compound, symmetry, system, method, remark, result
β-Si3N4, P63/m, "H at the N position (H_N), 1 × 10²⁰ cm⁻³ neutral defects at N sites (Wyckoff 2c, threefold axis), with H relaxing away from the lattice site", PBEsol (partly with r2SCAN force constants) + T-matrix and Boltzmann transport, "the same calculation in r2SCAN missed its lab check; this method makes the pure crystal's conductivity far too high; rough, as an atom is too loosely held to be harmonic", average phonon-defect scattering rate at 2 THz 8.4 ns⁻¹; average phonon-defect scattering rate at 3 THz 48 ns⁻¹; average phonon-defect scattering rate at 4 THz 160 ns⁻¹; average phonon-defect scattering rate at 6 THz 130 ns⁻¹; average phonon-defect scattering rate at 8 THz 130 ns⁻¹; average phonon-defect scattering rate at 12 THz 120 ns⁻¹
α-cristobalite SiO2(101) with 4.9 single silanols per nm², -, "Cl atom (in Cl3HOTa; bonded to Ta; Cl-Ta 2.26 Å) of the adsorbed product of the step O-TaCl4* + H2O → O-TaCl3(OH)* + HCl (earlier: TaCl5 binds at O-H and loses Cl as HCl), coverage 0.61 per nm²", PBEsol ΔSCF on r2SCAN+rVV10 geometries, "its lab check passed, but had no case like this; the product may have lower forms", Cl 2p3/2 XPS binding energy referred to the vacuum level of the surface before adsorption and calibrated to a single measured peak 205.46 eV
"hydroxylated wurtzite ZnO(0001), with 5.6 bridging OH per nm²", -, "O atom (in ClMoO2; bonded to Mo, and to Zn of the surface) of the adsorbed product of the step O-H* + MoO2Cl2 → O-MoO2Cl* + HCl, coverage 0.92 per nm²", HSE06 ΔSCF on r2SCAN+rVV10 geometries, "not checked against measurements; the slab has an unscreened polarization field; the product may have lower forms; less sure, as electrons probably drifted into a level that the hole pulls down", O 1s core-level shift with respect to Mo-bound O in gaseous MoO2Cl2 -4.83 eV
O_i at the fcc Ir asymmetric Σ75 (3 -4 0)/(2 -11 10) GB (52.2° misorientation), -, "stability rank 42 (of 132 sites, from the most stable down) by ML interatomic potential, 0.9 solute atoms per nm² of area", DFT-r2SCAN, not checked against measurements, energy of segregation from the most favorable bulk Ir site (negative for exothermic segregation) -0.99 eV
bilayer of α-In2Se3-type Ga2S3 (fourfold side down) midway between AbBcA BaAcB and AbBcA CbBaC stacking, -, "atomic planes listed from the bottom, A/B/C for anions and a/b/c for cations", rev-vdW-DF2, not checked against measurements, potential step (top vacuum minus bottom vacuum) -2756.3 mV
reaction of adsorbed cyclo[CCCH2CH2CCHCH2CH] with adsorbed O to adsorbed cyclo[CCCH2CH2CCCH2CH] and OH on Rh(211), -, -, harmonic transition-state theory on rev-vdW-DF2, this method missed its lab check on barriers, "log₁₀(k1/s⁻¹), forward step, per site with θ = 1 for each adsorbed reactant, T = 200 °C 0.4; log₁₀(k1/s⁻¹), forward step, per site with θ = 1 for each adsorbed reactant, T = 300 °C 2.6; log₁₀(k1/s⁻¹), forward step, per site with θ = 1 for each adsorbed reactant, T = 400 °C 4.2; log10(k_rev/s⁻¹) at 300 °C, per site at unit coverages -4.3"
gas-phase reaction [In(OH)3]2 → 2 In(OH)3, -, -, a collision-limit estimate on PBE0-D3(BJ), not checked against measurements, upper bound on log10(k∞/s⁻¹) at 200 °C -3.7; upper bound on log10(k∞/s⁻¹) at 300 °C 0.1; upper bound on log10(k∞/s⁻¹) at 400 °C 2.7
an isolated pair of neutral He and Fe atoms, -, "lowest electronic state found, relative to the separate atoms", scalar-relativistic LDA, not checked against measurements, interatomic potential energy U(r) at r = 0.6 Å 67.15 eV; interatomic potential energy U(r) at r = 0.7 Å 39.49 eV; interatomic potential energy U(r) at r = 0.8 Å 23.35 eV; interatomic potential energy U(r) at r = 0.9 Å 13.67 eV; interatomic potential energy U(r) at r = 1 Å 7.898 eV; interatomic potential energy U(r) at r = 1.1 Å 4.553 eV
polar orthorhombic (Pca21) HfO2 with Ca on 6.25% of the cation sites and compensating vacancies on 3.12% of the O sites, -, "(111) film at +2% biaxial strain, one quasi-random Hf30Ca2O62 cell, single domain, axis 1 the long one and 3 along the polarization as counted from fluorite", DFT (LDA), not checked against measurements, "d33,f along the film normal 6.01 pm/V"
gaseous AlMe(NEt2), -, name: (diethylamido)(methyl)aluminium, CCSD(T)//ωB97X-D3(BJ), not checked against measurements, VIE 7.03 eV; first adiabatic ionization energy 5.78 eV; vertical electron affinity (VEA) 0.75 eV; EA (adiabatic) 1.10 eV; VDE (anion) 1.34 eV
*C2H5 → *CH3 + *CH2 on the Si-terminated (111) facet of NiSi2, -, -, rev-vdW-DF2, this method missed its lab check, Ea from the adsorbed reactant 2.62 eV
amorphous oxide of In and Zn in the atomic ratio 1:1, -, "O atom (bonded to 4 In at 2.14 to 2.60 Å), sample 1, generated by quenching, no defect introduced", LAK on r2SCAN geometries, such values missed their lab check; a learned potential made the glass, ¹⁷O NMR quadrupolar coupling parameter C_Q -2.35 MHz
hexagonal Y, P63/mmc, 1/3[-12-10](10-11) slip, LDA on r2SCAN geometries, not checked against measurements, γus (normal relaxation only) 433 mJ/m²
the fcc Rh(111) / 7 atomic planes of bcc Mo(110) / fcc Rh(111) junction, -, "listed from the bottom up, matched at 6:5:6 surface cells, strained by up to 3%, each crystal's close-packed rows turned from the last one's by 19° then 19°, the two leads twinned", DFT-r2SCAN, this method missed its lab check; an idealized interface; it has moments that may be an artifact, adhesion energy of the Mo/upper Rh interface 4.88 J m⁻²
the reactant complex of the gas-phase protolysis Si(CH3)3(N(CH3)2) + HCOOH → Si(CH3)2(N(CH3)2)(OCHO) + CH4, -, singlet, ωB97X-D3(BJ), -, relative entropy at 298 K and 1 bar (vs. separated reactants) -165.9 J/(mol K); length of the extra nitrogen-hydrogen bond connecting the two reaction partners 1.66 Å; N-H Mayer bond order (extra bond between the reactants) 0.15; net charge of the first reactant fragment from Hirshfeld population analysis 0.14 e
the reaction Co(C2H4)Cl* → CoCl* + C2H4* on Co(0001), -, -, r2SCAN+rVV10//rev-vdW-DF2, this method puts whole depositions too far uphill, reaction energy at infinite separation of the adsorbed species 0.11 eV
"hydrogenated amorphous silicon, with 10% H (modelled as H12Si108)", -, "reaction Si-Si + H2 → Si-H + H-Si of one molecule with one Si-Si bond, at one 2.33 Å bond picked as typical, with the attacked Si bonded to 4 Si, and the leaving Si to 4 Si at angles of 89°, 111° and 134° to the bond", r2SCAN on r2SCAN+rVV10 geometries, the same calculation in r2SCAN+rVV10 missed its lab check on reaction energies; a learned potential made the glass; some cells of the glass have a lower form, overall reaction energy from the free gas molecule and guest-free glass to the product (negative if downhill) 1.02 eV
low-density a-InGaZnO4 (ρ = 5.53 g/cm³), -, "O atom (bonded to 2 In and 1 Ga at 1.84 to 2.12 Å), sample 5, generated by quenching, no defect introduced", r2SCAN with semicore states, such values missed their lab check; a learned potential made the glass, ¹⁷O NMR quadrupolar coupling parameter C_Q 4.91 MHz
hexagonal TaSi2, -, structure optimized with r2SCAN, DFT-r2SCAN, -, "ρ₀λ product along a (constant mean free path approximation) 19.3 ×10⁻¹⁶ Ω m²; resistivity–mean free path product for transport along c, constant-λ approximation 20.5 ×10⁻¹⁶ Ω m²; ρ0λ from the directionally averaged conductivity in the constant-mean-free-path approximation 19.7 ×10⁻¹⁶ Ω m²"
clean (111) facet of Cu, -, "reaction Ru(tmm)(CO)3 → Ru(tmm)(CO)2* + CO* (Ru(tmm)(CO)3 = tricarbonyl(trimethylenemethane)ruthenium) at a full inhibitor layer of 1-hexyne (bound by BuCCH → C6H9* + ½ H2; 6.1 per nm²), less one molecule per cell,, 1.48 nm² of surface per supercell", r2SCAN+rVV10, "the inhibitors move aside, over an unknown barrier", transition-state Bader charge of the reacting Cu atom 0.08 e; transition-state Bader charge of the reacting Ru atom 0.68 e; transition-state Bader charge of the reacting C atom 0.69 e
4H-SiC, P63mc, "Bi on C's site, on the 2b site with 4 Si neighbours at a mean 1.88 Å", DD-RSH-CAM, this charge state isn't settled, "shortest Bi–Si separation, defect charge +2 2.36 Å; bismuth displacement from the lattice site in the +2 charge state 0.04 Å; shortest Bi–Si separation, defect charge 0 2.36 Å; bismuth displacement from the lattice site in the 0 charge state 0.03 Å"
clean (110) facet of W, -, "reaction [C4H10O3P]H* + HfCp(NMe2)3 → [C4H10O3P]Hf(C5H5)(NMe2)2* + HNMe2 (HfCp(NMe2)3 = (cyclopentadienyl)tris(dimethylamido)hafnium) at a full inhibitor layer of butylphosphonic acid (bound by BuPO3H2 → PC4H10O3* + ½ H2; 5.4 per nm²), less one molecule per cell,, A = 1.48 nm², P = 10 Pa", transition-state theory on r2SCAN+rVV10, "not checked against measurements; a higher saddle may lie on the way; a product has no bond to the surface, and might desorb; an unconfirmed saddle; the reference layer relaxed to a lower form; the separated products may be too high; with estimated vibrations", "log10 of the net rate per site in s⁻¹ at 150 °C, for this reaction in the absence of competing ones -15.3; log10 of the net rate per site in s⁻¹ at 250 °C, for this reaction in the absence of competing ones -13.7; log10 of the net rate per site in s⁻¹ at 350 °C, for this reaction in the absence of competing ones -12.7"
orthorhombic Sr2Pd, Pnma, "r2SCAN-relaxed structure, b < a < c", DFT-PBEsol, -, areal ballistic conductance for transport normal to the (001) plane 0.190 ×10¹⁵ S/m²; areal ballistic conductance for transport normal to the (100) plane 0.170 ×10¹⁵ S/m²; areal ballistic conductance for transport normal to the (010) plane 0.158 ×10¹⁵ S/m²; areal ballistic conductance for transport normal to the (110) plane 0.169 ×10¹⁵ S/m²; areal ballistic conductance for transport normal to the (101) plane 0.181 ×10¹⁵ S/m²; areal ballistic conductance for transport normal to the (011) plane 0.172 ×10¹⁵ S/m²
the gas-phase ligand exchange WH2Cp2 + SiH2Cl2 → WHCp2Cl + SiH3Cl, -, -, PBE0-D3(BJ)//ωB97X-D3(BJ), not checked against measurements, 298 K reaction enthalpy 29.4 kJ/mol
Si, -, "Li in an interstitial position neighboring a monovacancy (Li_i–V_Si), net spin moment: 2 μB for charge +1, 3 μB for charge 0", DD-r2SCAN, the spin is unsure; such values missed their lab check, free-to-bound emission linewidth at 0 K (electron capture in charge state +1) 0.13 eV
2H-MoTe2, P63/mmc, Zr on Mo's site, DFT-HSE06, less sure for a partly filled d or f shell, charge-state transition level (-1/0) referenced to the VBM 0.30 eV; charge-state transition level (-1/0) under the CBM 0.91 eV; charge-state transition level (-2/-1) referenced to the VBM 0.65 eV; charge-state transition level (-2/-1) under the CBM 0.55 eV
CH2CHC(ads) → CHCHC(ads) + H(ads) on Al-terminated θ-phase CuAl2(001), -, -, RPBE//rev-vdW-DF2, -, Ea from the adsorbed reactant 1.49 eV
near-interface N dangling bond with two N-Si back bonds in a nitrided-SiO2/Si(110) stack, -, "0.3 Å into the amorphous SiO2 from interface 2, total charge 0, reaction: N-H → bare N + H in a nearby bond", RPBE + transition-state theory with a kT/h prefactor, one path at one site in one model; not checked against measurements, "decadic logarithm of the forward rate constant in 1/s, corrected for zero-point energy, at 125 °C -21.6; decadic logarithm of the forward rate constant in 1/s, corrected for zero-point energy, at 400 °C -7.3; log10 of the ZPE-corrected reverse rate constant in s⁻¹ at 125 °C 2.8; log10 of the ZPE-corrected reverse rate constant in s⁻¹ at 400 °C 7.1"
reaction 1/2 NiSi(s) + Si2Cl6(g) → 1/2 NiSi2(s) + 3/2 SiCl4(g), -, -, optB88-vdW//rev-vdW-DF2, not checked against measurements, reaction energy without zero-point or thermal corrections -0.01 eV; Gibbs free energy change at 200 °C for gaseous reactants and products each at 1 bar -0.28 eV; Gibbs free energy change at 300 °C for gaseous reactants and products each at 1 bar -0.33 eV; Gibbs free energy change at 400 °C for gaseous reactants and products each at 1 bar -0.38 eV
(001) slab in vacuum with 4 cation layers cleaved from bulk α-PbO2-type GeO2 (space group Pbcn), -, "indexed with a = 4.3 Å, b = 5.3 Å, c = 4.8 Å, no adsorbates", PBEsol on r2SCAN+rVV10 geometries, not checked against measurements, energy of the bulk counterpart above bulk rutile (P42/mnm) 98.0 meV per cation
V_O–2H complex near the interface of m-HfO2(001) on a-SiO2, -, "located in the monoclinic-phase HfO2, 1.5 Å off interface #1", TASK, one site in one model; a metastable level in HSE06; the passivant doesn't stay bonded at the defect; its depth differs with its charge; the same calculation in HSE06 missed its lab check, defect level (+3/+2) measured from the valence band edge of monoclinic HfO2 0.71 eV
Si (Fd-3m) substitutionally doped with 1.5×10²¹ cm⁻³ As (3.12 at.%), -, "neutral dopants in a periodic supercell, undoped r2SCAN lattice parameters, without SOC", TASK on r2SCAN geometries, not checked against measurements, "electron Fermi energy (EF − Ec) from the unperturbed host band structure at the same carrier concentration 0.361 eV; electronic density of states at EF from the undoped band structure, rigidly filled with the same number of conduction electrons 7.6e+21 per eV per cm³"